{"compound": "RbMgP", "space_group": "#129", "method": "BLYP", "formation energy [eV/atom]": -0.80}
{"compound": "InGa2N2As", "space_group": "P3m1", "system": "+3.6% biaxial strain in the (10-10) plane", "method": "LDA", "density of states within about 0.2 eV of the Fermi level [states/eV per atom]": 0.108}
{"compound": "CsLi2Bi", "space_group": "Pmmn", "method": "r²SCAN", "remark": "doubtful", "mean electronic relative permittivity": 6.451, "long-wavelength refractive index (mean over directions)": 2.540}
{"compound": "ordered Hf0.5Zr0.5SnSe4", "space_group": "#2", "method": "vdW-DF-cx", "calculated band gap [eV]": 0.00}
{"compound": "TiRuPt", "space_group": "P63/mmc", "method": "PET-OMAD-S (machine-learned potential)", "remark": "without LO-TO splitting", "highest zone-center phonon frequency [cm-1]": 264}
{"compound": "BeAl2SiP4", "space_group": "#121", "method": "PBEsol", "elastic constant C13 [GPa]": 65.60, "elastic constant C33 [GPa]": 150.6, "elastic constant C44 [GPa]": 68.89, "Poisson's ratio (Hill average)": 0.249, "longitudinal speed of sound in a polycrystal [km/s]": 8.238, "transverse speed of sound in a polycrystal [km/s]": 4.760}
{"compound": "Cu3Sc3SiSe8", "space_group": "#81", "method": "PBEsol", "volume [Å³/atom]": 23.8}
{"compound": "Ba2SrMn2O8", "space_group": "#166", "method": "r2SCAN+rVV10", "net magnetic moment [μB/atom]": 0.31}
{"compound": "tetragonal Ru2Ge3", "method": "PBEsol", "calculated band gap [eV]": 0.33, "lab value": "band gap 0.34 eV (tetragonal high-temperature phase, high-temperature phase, gap derived from resistivity, resistivity vs temperature)"}
{"compound": "Ba2CdH6", "space_group": "#225", "method": "LDA", "lowest optical phonon at the zone centre (negative if imaginary) [cm⁻¹]": 104.9, "mean electronic relative permittivity": 6.528, "long-wavelength refractive index (mean over directions)": 2.555, "birefringence (extraordinary less ordinary index)": 0.000}
{"compound": "V5Pd", "space_group": "#65", "method": "PBEsol", "remark": "without LO-TO splitting", "highest zone-center phonon frequency [cm-1]": 291}
{"compound": "HfSi2C3", "space_group": "#25", "method": "HSE03", "calculated smallest direct gap [eV]": 1.723}
{"compound": "Ti4BO", "space_group": "#10", "method": "PBEsol", "volume [Å³/atom]": 12.8}
{"compound": "Ca2Pt2Sn", "space_group": "#71", "method": "HSE06", "density of states within about 0.2 eV of the Fermi level [states/eV per atom]": 0.396, "shear modulus (Hill average) [GPa]": 36.97, "Young's modulus (Hill average) [GPa]": 96.57, "Poisson's ratio (Hill average)": 0.306, "longitudinal speed of sound in a polycrystal [km/s]": 3.922, "transverse speed of sound in a polycrystal [km/s]": 2.074}
{"compound": "Fe2CoGe", "space_group": "#123", "method": "PBEsol", "density of states within about 0.2 eV of the Fermi level [states/eV per atom]": 0.874, "mean Fermi velocity [10⁵ m/s]": 1.820, "spin polarisation near the Fermi level [%]": -61.04, "largest spin moment on one atom [μB]": 2.219, "elastic constant C11 [GPa]": 237.0, "elastic constant C12 [GPa]": 239.6}
{"compound": "ordered Ba0.5Ca0.5PdO3", "space_group": "#38", "method": "HSE06", "lowest optical phonon at the zone centre (negative if imaginary) [cm⁻¹]": 100.4}
{"compound": "MnCd3Se4", "space_group": "P-42m", "method": "N12", "remark": "doubtful: it includes the strain energy of another functional's geometry", "formation energy [eV/atom]": -0.42}
{"compound": "Nb10FeCo", "space_group": "#139", "method": "HSE06", "volume [Å³/atom]": 17.0}
{"compound": "cooperite (platinum(II) sulfide)", "system": "-2.4% isotropic strain within the (110) plane", "method": "GFN1-xTB (tight binding)", "remark": "doubtful: it relaxed to a cell whose proportions differ from the given one's by over 8%", "lowest optical phonon at the zone centre (negative if imaginary) [cm⁻¹]": 75.78}
{"compound": "Sn2CAs4", "space_group": "#41", "method": "PBEsol", "remark": "without LO-TO splitting", "highest zone-center phonon frequency [cm-1]": 1075}
{"compound": "Cs2CdCl2Br2", "space_group": "#139", "method": "WC", "formation energy [eV/atom]": -1.77}
{"compound": "Ba6NaCd2In3", "space_group": "Immm", "method": "HSE06", "density of states within about 0.4 eV of the Fermi level [states/eV per atom]": 0.685}
{"compound": "MgAgAl4", "space_group": "#12", "system": "+1.6% isotropic strain within the (001) plane", "method": "PBEsol", "density of states within about 0.2 eV of the Fermi level [states/eV per atom]": 0.376, "mean in-plane stress, positive in tension [GPa]": 1.323}
{"compound": "Ag2MgSiO4", "space_group": "#12", "method": "PBEsol+D3(BJ)", "formation energy [eV/atom]": -1.84}
{"compound": "MgPbCdSnTe4", "space_group": "#10", "method": "PBEsol", "formation energy [eV/atom]": -0.42}
{"compound": "ordered InP0.2As0.4Sb0.4", "space_group": "#12", "method": "LDA", "calculated band gap [eV]": 0.00}
{"compound": "Mo2Al", "space_group": "P-3m1", "method": "HSEsol", "density of states within about 0.4 eV of the Fermi level [states/eV per atom]": 0.367, "highest zone-centre vibration of the computed cell [cm⁻¹]": 379.1}
{"compound": "ZrPt2Cu", "space_group": "#139", "method": "LDA (VWN)", "density of states within about 0.2 eV of the Fermi level [states/eV per atom]": 0.392, "mean Fermi velocity [10⁵ m/s]": 5.432}
{"compound": "Pb2ZnSnSe4", "space_group": "R-3m", "method": "PBEsol", "volume [Å³/atom]": 25.2}
{"compound": "C49 titanium disilicide", "method": "PET-OMat-S (machine-learned potential)", "remark": "without LO-TO splitting", "highest zone-center phonon frequency [cm-1]": 448}
{"compound": "Na2ZrO3 (sodium zirconate)", "space_group": "#65", "method": "WC", "volume [Å³/atom]": 12.9}
{"compound": "ZrAu2", "space_group": "I4/mmm", "method": "rev-vdW-DF2", "volume [Å³/atom]": 18.7}